Calculated properties

DFT-r2SCAN predicts that monoclinic Al2Au6Sn (space group C2/m, no. 12) has an E_f of -0.20 eV/atom.
DFT-HSE06 predicts that orthorhombic Cd2F2O3Se (space group Pnma, no. 62) has a calculated band gap of 5.03 eV.
r2SCAN+rVV10 predicts that rhombohedral As2Cs4Ni (space group R-3m, no. 166) has an E_above_hull of 20 meV per atom, a cohesive energy per atom of 2.47 eV/atom and a ρ_calc of 4.10 g/cm3.
DFT-r2SCAN predicts that hexagonal Ca3In (space group P6_3/mmc, no. 194) has a magnetic moment per atom of 0.21 Bohr magnetons per atom.